| compound | symmetry | method | result |
|---|---|---|---|
| BaNi2Pd3 | P6/mmm | DFT-r2SCAN | E_f -0.2 eV/atom |
| Li2PO3F(10-10) surface | R-3 | DFT-r2SCAN | specific surface energy 0.2 J/m2 |
| InTe2 | I4/m | r²SCAN+rVV10 | E_f -0.3 eV/atom |
| Hf2Te5 | P2_1/m | r²SCAN+rVV10 | E_f -0.8 eV/atom |
| Cu3O4 | P-1 | DFT-r2SCAN | calculated band-gap energy 0.0 eV |
| W3RhP2 | I-4m2 | r²SCAN+rVV10 | V/N 15 Å³/atom |
| GeMo2N4 | R3m | DFT-r2SCAN | total magnetic moment per atom 0.0 Bohr magnetons per atom |
| Cs6WAs4 | P-43m | DFT-HSE06 | calculated band-gap energy 0.5 eV |